{"compound": "a-InGaZnO4 obtained at a quenching rate of 270 K ps⁻¹", "system": "In atom (with a share of the trapped electrons; neighbours O at 2.13, 2.21, 2.25, 2.55 and 2.56 Å; nearest metal Ga at 2.62 Å; 2.05 Å from the defect) at an O vacancy holding one H (charge -1; as H on metal; the missing O was bonded to 1 In, 1 Ga and 2 Zn; nearest metals Zn at 1.8 Å, In at 2.0 Å, Ga at 2.2 Å, Zn at 2.3 Å and In at 3.4 Å)", "method": "HSE06 on r2SCAN geometries", "remark": "such values missed their lab check, which had only other elements; a learned potential made the glass; it may ionize in a larger cell; metals trap two of the electrons, and in HSE06 such forms are almost never as stable as charge +1; includes a lasting rearrangement of the glass", "¹¹⁵In NQCC (C_Q) [MHz]": -443, "electric field gradient asymmetry parameter": 0.16}